{"formula": "Cu2MoSe4", "sg": "I-42m", "xc": "r²SCAN+rVV10 shifted to the HSE06 gap", "ordinary-ray index of refraction at a wavelength of 589 nm": 4.26, "index of refraction for c-polarized light (589 nm)": 4.11}
{"formula": "RbAlBr6", "sg": "P1", "xc": "r²SCAN+rVV10", "electron DOS mass mde [mₑ]": 8.7, "effective density of states at the conduction band edge at 300 K [per cm³]": 6.5e+20, "gap to the next-higher conduction band [eV]": 2.53, "effective mass (holes) [mₑ]": 4.7, "density of states effective mass of holes [mₑ]": 6.1, "effective density of states at the valence band edge at 300 K [per cm³]": 3.7e+20}
{"formula": "Ta₃Ni₂Pt₃", "sg": "#71", "xc": "DFT-r2SCAN", "volume-specific absorption cross-section σ_abs/V of a small sphere in H₂O (400–700 nm) [μm²/μm³]": 12, "volume-specific absorption cross-section σ_abs/V of a small sphere in H₂O (700–1350 nm) [μm²/μm³]": 4.4}
{"formula": "C24H30Fe4O14", "sg": "P-1", "xc": "r²SCAN+rVV10", "largest sphere-integrated spin magnetisation [Bohr magnetons]": 3.63}